| compound | space group | system | functional | remark | result |
|---|---|---|---|---|---|
| perovskite compound BaTiO₃ | - | (110) epilayer with 0% biaxial strain, sp. gr. R3m, pseudocubic a ≤ b | r2SCAN+rVV10 | not checked against measurements | average polar displacement of Ti along a 0.108 Å; average polar shift of Ti in the b direction 0.108 Å; c component of the average Ti polar displacement 0.106 Å |
| monoclinic Ga₂O₃ | - | N_O-Ti_Ga, lowest-energy configuration for each charge state | DD-r2SCAN | the pair may not be bound; not checked against measurements | charge-state transition level (2+/+) referenced to the VBM 1.77 eV; pressure coefficient of ε(+2/+1) − EV -10 meV/GPa; d[EC − ε(+2/+1)]/dP 55 meV/GPa |
| single-layer MoS₂ with 2.9 adsorbed F atoms per nm² | - | in-plane supercell area: 1.40 nm2 | RPBE//r2SCAN+rVV10 | a rebuilt layer, which a real surface needn't reach; its electronic state is in doubt | vacuum level shift relative to the unmodified surface, referenced to the electrostatic potential deep in the slab 0.20 eV |
| clean (110) surface of Mo | - | reaction Cl* + AlMe2* → AlMe2Cl (ligand's removal by a reducing agent's fragment; following AlMe2Cl → AlMe2* + Cl*; the grafted Al is bonded to three Mo of the surface), 1.12 nm² simulation cell | transition-state theory on rev-vdW-DF2//r2SCAN+rVV10 | not checked against measurements; the products lie above the transition state | log10 k (k in s⁻¹) at 100 °C 6.2; log10 k (k in s⁻¹) at 200 °C 7.4; log10 k (k in s⁻¹) at 300 °C 8.3; log10 k (k in s⁻¹) at 400 °C 8.9 |
| interstitial O in non-crystalline In-Zn oxide of metal ratio In:Zn = 1:1 | - | at a site where it rests at charge 0 as a peroxide ion, with O bonded to Zn at 1.98 Å, Zn at 2.10 Å, In at 2.62 Å, and O bonded to Zn at 2.03 Å, In at 2.11 Å | DD-PBE0 | a learned potential made the glass; not checked against measurements, and a related check on crystals missed; a single hole may be bound too weakly; one site in one model | effective correlation energy U -1.15 eV |
| alpha-Al2O3 | R-3c | interstitial Co, net spin 0 μB at charge +3 and 1 μB at charge +2, in a metastable form at charge +2 | HISS | this method missed its lab check | charge-state transition level (3+/2+) referenced to the VBM 2.58 eV; charge-state transition level (3+/2+) under the CBM 6.87 eV |
| amorphous ZrSiO4 | - | one He atom, at one cell's bottleneck, in a ring of 3 Zr, 4 Si and 7 O atoms, centred 1.59 Å from the nearest atom of the undisturbed glass, closest contact He to O 2.08 Å | r2SCAN+rVV10 | this method missed its lab check on average over such films; a learned potential made the glass | bottleneck energy of the easiest permeation path through the glass, relative to the permeant in vacuum 0.90 eV; diffusion energy barrier ΔE_diff (top of the easiest pathway through the glass, with the lowest-energy site as zero) 0.94 eV; ΔE_ZPE for the barrier to permeation 0.06 eV |
| gas-phase reaction GaMe2I → GaMe2 + I | - | - | PBE0-D3(BJ) | not checked against measurements | BDE_298 328.6 kJ/mol; entropy change of the reaction at 298 K and 1 bar 129 J/(mol K) |
| SiHBr(ads) → SiH(ads) + Br(ads) on Si-terminated Mo₃Si(110) | - | - | r2SCAN+rVV10//rev-vdW-DF2 | not checked against measurements | reaction energy with each species adsorbed separately -0.07 eV |
| a-InGaZnO₄ (cooling rate 3 K/ps) | - | O atom (bonded to 1 In, 1 Ga and 1 Zn; 3.23 Å from the defect) at interstitial H (charge -1; as H on metal; nearest metals Ga at 1.7 Å, Zn at 1.9 Å, Ga at 2.4 Å, Ga at 2.6 Å and Ga at 3.2 Å) | DFT-r2SCAN | not checked against measurements; a learned potential made the glass; usually not the lowest form at this charge; without the cell's charged background, about 0.2 eV higher per unit of positive charge; with the core hole its sign may differ | initial-state contribution to the O 1s binding energy shift from the average over O atoms in the defect-free film 0.33 eV; O 1s binding energy shift in the initial-state approximation, relative to the same atom without the defect -0.05 eV |
| a single Ru adatom on Cu(100) with Zr in a quarter of its top layer | - | - | DFT-PBEsol | the same calculation in r2SCAN+rVV10 missed its lab check on metal adatoms; the adatom is metastable, as it's lower once it enters or rearranges the surface; probably depends on the cell's size; the added element's arrangement is assumed | ΔE_ads from the free atom (negative = exothermic) -6.455 eV |
| Ba atom dissolved interstitially in amorphous Si₃N₄ | - | energetically preferred site of each cell, arithmetic mean over cells | PBEsol on r2SCAN geometries | not checked against measurements; a learned potential made the glass; the guest binds to a flaw of the glass in some cells; this method may prefer other sites; a charge between them is left out, as it didn't stay on the guest | charge-state transition level (2+/0) referenced to the VBM 0.96 eV |
| HgK | P1̄, triclinic | crystal structure from r²SCAN, cell edges a, b, c in order of increasing length | DFT-PBEsol | - | ρ·λ (constant-MFP model, with ρ taken as 3/Tr σ) 40.0 ×10⁻¹⁶ Ω m² |
| hybrid organosilica glass (SiCOH) with CH₂ substituted for one in four bridging oxygens (simulation cell Si₃₂C₁₆O₄₈H₃₂) | - | reaction Si-C + HF → Si-F + H-C of one molecule with one Si-C bond, search over bonds of this kind, lowest result | r2SCAN on r2SCAN+rVV10 geometries | the same calculation in r2SCAN+rVV10 missed its lab check on reaction energies; the glass is a bond-switching model | energy change on reaction, starting from the free gas and the gas-free glass (negative when favoured) -1.62 eV |
| freestanding monolayer 2H-MoSe₂ with O₂ at the Se site | - | - | DFT-HSE06 | a lower bound, as the guest's own compounds aren't counted; not checked against measurements | neutral defect formation energy (Mo-rich, O from O₂ gas) -1.66 eV; neutral defect formation energy (Se-rich, O from O₂ gas) -0.50 eV |
| bare Au(111) | - | ordered monolayer of the phosphonic acid C10H6F17O3P (R-PO(OH)2 → RPO3H* + ½ H2, R = 1H,1H,2H,2H-perfluorodecyl), 3.43 molecules per nm², 1 per cell | BEEF-vdW on rev-vdW-DF2 geometries | this kind of calculation missed its lab check; such changes were mostly too negative; without the herringbone reconstruction | Φ_coated − Φ_uncoated 1.12 eV |
| fully oxygen-covered TiN(111), with the O adatoms extending the N sublattice and a third of them carrying H | - | surface O atom (bonded to 3 Ti, and to Si of the adsorbate; 0.1 Å above the adsorbate-free surface's top heavy atom) beside the adsorbed product of the step O-H* + SiMe3(NMe2) → O-SiMe3* + HNMe2, adsorbate coverage of 1.08 per nm² | r2SCAN on r2SCAN+rVV10 geometries | an idealized termination; the product may have lower forms | atoms-in-molecules (AIM) charge on O in the ground state -1.51 e; Bader charge on core-ionised O, counting the hole's positive charge -0.92 e |
| gaseous SnMe3(SMe) | - | name: (methanethiolato)trimethyltin | binary-encounter-Bethe (BEB) theory on Hartree-Fock orbitals with an ωB97M-V threshold | not checked against measurements | total EI cross section (10 eV) 0.422 Å²; total EI cross section (12 eV) 1.44 Å²; total EI cross section (15 eV) 3.40 Å²; total EI cross section (20 eV) 8.07 Å²; total EI cross section (30 eV) 14.3 Å²; total EI cross section (50 eV) 19.0 Å² |
| amorphous HfO₂ with 6.7 OH per 100 Å² of surface | - | H2O adsorbed on a full inhibitor layer of (diethylamino)trimethylsilane (bound by SiMe3(NEt2) + H* → SiC3H9* + C4H11N; 2.5 per nm²), 1.19 nm² supercell, gas pressure 10 Pa | transition-state theory on HSE06-D3(BJ)//r2SCAN+rVV10 | r2SCAN+rVV10 missed its lab check on layers' densities and losses; one patch of a glass that a learned potential made | log10 of the fractional coverage of physisorbed or chemisorbed intact molecules in equilibrium with the gas at 250 °C, not counting reactions -4.6 |
| the gas-phase dissociative electron attachment e⁻ + SiH3(hmds) → SiH2(hmds)⁻ + H | - | hmds: bis(trimethylsilyl)amido | ωB97M-V//ωB97X-D3(BJ) | not checked against measurements | thermochemical reaction threshold ΔE(0 K) 2.37 eV |
| ion-pair dissociation of gaseous PBr into P⁺ and Br⁻ by electron impact | - | - | r2SCAN-D4//ωB97X-D3(BJ) | not checked against measurements | thermochemical reaction threshold ΔE(0 K) 10.24 eV |
| gaseous SiCl3(NHMe) | - | name: trichloro(methylamino)silane | ωB97X-D3(BJ) | - | widest Cl–Si–N angle 114 ° |
| ZrO₂ + 3.12 at.% C (cation basis), orthorhombic Pbca, antipolar | - | stress-free, Zr₃₁CO₆₄ SQS supercell, one configuration | DFT-r2SCAN | not checked against measurements | ΔE vs. Pca2_1 -6.5 meV per formula unit |
| Mg2Rh5GeB2 | P4/mbm | r2SCAN structure | DFT-PBEsol | - | ballistic conductance per unit area across the (001) plane 0.300 ×10¹⁵ S/m²; ballistic conductance per unit area across the (100) plane 0.224 ×10¹⁵ S/m²; ballistic conductance per unit area across the (110) plane 0.223 ×10¹⁵ S/m²; ballistic conductance per unit area across the (101) plane 0.294 ×10¹⁵ S/m²; ballistic conductance per unit area across the (111) plane 0.289 ×10¹⁵ S/m² |
| free-standing (011) slab of polar orthorhombic (Pca21) Hf₀.₅Zr₀.₅O₂ with 8 cation layers | - | polar axis c, Hf and Zr in alternate planes, with 1 × (3 O replaced by 2 N) on each face per 37 Å² cell | one-shot HSE06 on r2SCAN+rVV10 orbitals and geometries | not checked against measurements; the k-mesh can miss a band edge | electron affinity χ of the positively poled surface, referenced to the bulk conduction band minimum 1.37 eV; E_vac − E_CBM(bulk) at the negative polar face 1.95 eV |
| gaseous TaF2(OH) | - | name: difluoro(hydroxo)tantalum | ωB97X-D3(BJ) | - | Hirshfeld charge of the tantalum atom 0.54 e; Hirshfeld (stockholder) charge of each F atom -0.22 e; net Hirshfeld charge of the hydroxide ligand -0.10 e |
| hydroxylated monoclinic ZrO2(-111), with 2.3 terminal OH, 2.3 bridging OH and 2.3 H2O per nm² | - | reaction O-H* + GaMe3 → O-GaMe2* + CH4 (first ligand exchange), 1.33 nm² simulation cell | transition-state theory on HSE06-D3(BJ)//r2SCAN+rVV10 | r2SCAN+rVV10 missed its lab check on barriers | log10 of the number of barrier crossings per second per free site from the gas at 1 Torr, 200 °C 3.9; log10 of the number of barrier crossings per second per free site from the gas at 1 Torr, 300 °C 3.1; log10 of the number of barrier crossings per second per free site from the gas at 1 Torr, 400 °C 2.6 |
| α-cristobalite SiO₂(101) surface with a single-silanol density of 4.9 nm⁻² | - | reaction O-HfCl3* + HCOOH → O-HfCl2(O2CH)* + HCl (co-reactant's ligand exchange; following O-H* + HfCl4 → O-HfCl3* + HCl; the grafted Hf is bonded to one O and one OH of the surface), 1.63 nm² simulation cell | transition-state theory on rev-vdW-DF2//r2SCAN+rVV10 | r2SCAN+rVV10 missed its lab check on barriers; the products lie above the transition state; the saddle may be that of another motion | log k (base 10, s⁻¹) referenced to the adsorbed state, T = 300 °C 6.8; log k (base 10, s⁻¹) referenced to the adsorbed state, T = 400 °C 7.7 |
| amorphous Si3N4 with 4.3 NH2 and 4.3 NH per nm² | - | (3-aminopropyl)triethoxysilane adsorbed, 1.16 nm² cell | transition-state theory on optB88-vdW//r2SCAN+rVV10 | not checked against measurements; crowded by its periodic images; one patch of a glass that a learned potential made; the slab has a lower form | Ea(molecular desorption, 250 °C) in the Arrhenius rate law 1.43 eV; common logarithm of k_des in s⁻¹ for the molecularly adsorbed species leaving intact at 150 °C 3.6; common logarithm of k_des in s⁻¹ for the molecularly adsorbed species leaving intact at 250 °C 6.9; common logarithm of k_des in s⁻¹ for the molecularly adsorbed species leaving intact at 350 °C 9.1; common logarithm of k_des in s⁻¹ for the molecularly adsorbed species leaving intact at 450 °C 10.7 |
| H interstitial in amorphous In-Ga-Zn-O (In:Ga:Zn = 1:1:2) | - | charge -1, hydroxyl O bonded to Zn at 2.08 and 2.10 Å and In at 2.35 Å, next O at 2.4 Å from H | DFT-r2SCAN | a learned potential made the glass; this method's wavenumbers just missed their lab check | O-H stretching mode frequency (harmonic) 3667 cm-1; interatomic distance of the O–H bond 0.969 Å; Bader charge of H 0.55 e |
| the aqueous cleavage of the Si-Si bond of SiH2(OH)-Si(SiH3)3 (a cluster model of silicon) by F⁻ | - | 3 further explicit waters, etchant at 1 mol/L, associative path | r2SCAN-D4/SMD//B3LYP-D4 | this method missed its lab check; B3LYP-D4 and ωB97M-V disagree, so the saddle may be misplaced | free energy of activation ΔG_act (25 °C, max. rise from reactants or any prior minimum) 46.6 kJ/mol; log10 of the Eyring rate constant per bond (s⁻¹) at 25 °C and 1 M etchant 4.6 |
| (101̄0)-oriented 180° domain wall in Ga₀.₅₈₃Y₀.₄₁₇N with the wurtzite structure | - | IDB* zigzag wall, one random alloy configuration, 216-site supercell | HSE06 on r2SCAN+rVV10 geometries | not checked against measurements; the walls aren't all flat | γDW 137 mJ/m²; mean ΔEDW,mig (flat wall, single step) 214 mJ/m² |